DFT results

compound	symmetry	system	method	remark	result
rhombohedral Al₃InZn₂O₈	R3̄m	+3.6% shear, axes [11̄00] and [0001]	MACE-MPA-0 (machine-learned potential)	-	strain-induced change in total energy 3.139 meV/atom; shearing stress (τ) 2.628 GPa
orthorhombic GeSiO₄	C222₁	+1.2% shear, axes [010] and [100]	PET-OMAD-S (machine-learned potential)	-	strain-induced change in total energy 0.156 meV/atom; shearing stress (τ) 0.278 GPa
orthorhombic ZrTiO₄ (zirconium titanate)	Cmmm	+3% strain along the [001] axis, no transverse cell relaxation	rigid-ion Morse (force field)	-	strain-induced change in total energy 14.09 meV/atom; uniaxial stress σ (positive in tension) 12.60 GPa
rhombohedral ZnMgO₂	R3̄m	-1% biaxial strain parallel to (0001)	rigid-ion Morse (force field)	-	strain-induced change in total energy 2.213 meV/atom; mean biaxial stress (tension positive) -3.873 GPa
tetragonal HfTiSrBaO₆	I4̄	-2% biaxial strain parallel to (110)	GGA-PBEsol	-	strain-induced change in total energy 13.61 meV/atom; mean biaxial stress (tension positive) -8.434 GPa
tetragonal Ga₃Al₅N₈	P4̄	-3.6% biaxial strain parallel to (100)	PET-OMat-S (machine-learned potential)	-	strain-induced change in total energy 27.11 meV/atom; mean biaxial stress (tension positive) -11.40 GPa
cubic perovskite potassium tantalate	-	-1.5% [110] uniaxial strain	GGA-PBEsol	-	strain-induced change in total energy 2.733 meV/atom; uniaxial stress σ (positive in tension) -4.375 GPa
orthorhombic RhRu₂	Cmcm	-1% biaxial strain parallel to (100)	PET-OMAD-S (machine-learned potential)	-	strain-induced change in total energy 5.446 meV/atom; mean biaxial stress (tension positive) -6.667 GPa
monoclinic ReVNb₂	P2/m	+2% strain along the [010] axis, no transverse cell relaxation	PET-OMat-S (machine-learned potential)	-	strain-induced change in total energy 5.956 meV/atom; uniaxial stress σ (positive in tension) 5.758 GPa
ZrTiGe2	Pmma	+2% biaxial strain in the (001) plane, other dimensions held	MACE-MPA-0 (machine-learned potential)	doubtful	strain-induced change in total energy 15.05 meV/atom; mean biaxial stress (tension positive) 6.323 GPa
orthorhombic AlGa₂As₂Sb	Imm2	-0.75% [100] uniaxial strain	LDA	-	strain-induced change in total energy 0.480 meV/atom; uniaxial stress σ (positive in tension) -0.803 GPa
ZrSnF₆	-	freestanding sheet, -0.5% in-plane biaxial strain	GGA-PBE	-	strain-induced change in total energy 0.598 meV/atom; average in-plane stress (tensile positive) -0.320 N/m
MoWTe₄	-	freestanding sheet, +4.8% in-plane biaxial strain	GGA-PBEsol	-	strain-induced change in total energy 59.61 meV/atom; average in-plane stress (tensile positive) 4.993 N/m
tetragonal HgCdBr₄	P4̄m2	(001)-plane biaxial strain: +2%, cell clamped out of plane	PBE+D3(BJ)	-	strain-induced change in total energy 2.425 meV/atom; mean biaxial stress (tension positive) 0.672 GPa
Sn3GeTe4	R3m	-1.2% biaxial strain in the (10-10) plane	GGA-PBEsol	-	strain-induced change in total energy 1.774 meV/atom; mean biaxial stress (tension positive) -0.766 GPa
orthorhombic Ti₂LaKO₆	Amm2	+1% biaxial strain parallel to (001)	GGA-PBEsol	-	strain-induced change in total energy 2.724 meV/atom; mean biaxial stress (tension positive) 3.660 GPa
V₂O₅ (vanadium pentoxide)	-	freestanding sheet, ε = +3% along the shortest lattice translation, zero transverse strain	r²SCAN	-	strain-induced change in total energy 7.452 meV/atom; σ_2D (uniaxial, tensile positive) 2.784 N/m
Ti₂CGe MAX phase	-	-2.25% [0001] uniaxial strain	LAK	doubtful: it includes the strain energy of another functional's geometry	strain-induced change in total energy 11.40 meV/atom
trigonal Cd₇HgS₆Te₂	P3m1	+2% biaxial strain parallel to (0001)	GGA-PBEsol	-	strain-induced change in total energy 5.388 meV/atom; mean biaxial stress (tension positive) 1.714 GPa
cubic aluminum fluoride	-	-2% biaxial strain parallel to (001)	GGA-PBEsol	-	strain-induced change in total energy 10.66 meV/atom; mean biaxial stress (tension positive) -7.659 GPa
trigonal Mn₆O	P3̄1m	+1.5% [0001] uniaxial strain	CHGNet 0.3.0 (machine-learned potential)	doubtful: it relaxed to a cell whose proportions differ from the given one's by over 8%	strain-induced change in total energy 1.727 meV/atom; uniaxial stress σ (positive in tension) 3.570 GPa
orthorhombic Al₂GaIn₂Sb₅	Imm2	+1.5% shear, axes [010] and [100]	GGA-PBE	-	strain-induced change in total energy 0.396 meV/atom; shearing stress (τ) 0.260 GPa
cubic PbSiO₃ (lead metasilicate)	Pm3̄m	+1.6% biaxial strain parallel to (111)	PET-OMat-S (machine-learned potential)	-	strain-induced change in total energy 8.087 meV/atom; mean biaxial stress (tension positive) 7.502 GPa
C15 Mo₂Zr	Fd3̄m	+1.6% [110] uniaxial strain	EAM (force field)	-	strain-induced change in total energy 3.324 meV/atom; uniaxial stress σ (positive in tension) 3.644 GPa
monoclinic ZrCu	Cm	(100)-plane biaxial strain: +2%, cell clamped out of plane	EAM (force field)	doubtful: it relaxed to a cell whose proportions differ from the given one's by over 8%	strain-induced change in total energy 11.18 meV/atom; mean biaxial stress (tension positive) 4.881 GPa
trigonal ZnS (zinc sulfide)	P3m1	+2.4% strain along the [11̄00] axis, no transverse cell relaxation	PET-OMat-S (machine-learned potential)	-	strain-induced change in total energy 4.333 meV/atom; uniaxial stress σ (positive in tension) 2.795 GPa
TiZrHfSe₆	-	freestanding sheet, +1.2% in-plane biaxial strain	PET-OMAD-S (machine-learned potential)	-	strain-induced change in total energy 2.221 meV/atom; average in-plane stress (tensile positive) 0.768 N/m
rhombohedral GaInPAs	R3m	-1% biaxial strain parallel to (0001)	GFN1-xTB (tight binding)	-	strain-induced change in total energy 1.794 meV/atom; mean biaxial stress (tension positive) -1.190 GPa
orthorhombic NbTaP₂	Imm2	+1% strain along the [100] axis, no transverse cell relaxation	GGA-PBE	-	strain-induced change in total energy 1.486 meV/atom; uniaxial stress σ (positive in tension) 3.175 GPa
orthorhombic Sc₄YN₅	Immm	-3% biaxial strain parallel to (001)	PET-OMat-S (machine-learned potential)	-	strain-induced change in total energy 30.42 meV/atom; mean biaxial stress (tension positive) -13.89 GPa
Hf3TiN4	Cmmm	+2% biaxial strain in the (100) plane	MACE-MPA-0 (machine-learned potential)	-	strain-induced change in total energy 12.83 meV/atom; mean biaxial stress (tension positive) 8.922 GPa
orthorhombic AlGaZnO₄	Imma	+1.5% biaxial strain parallel to (100)	LDA	-	strain-induced change in total energy 5.438 meV/atom; mean biaxial stress (tension positive) 5.968 GPa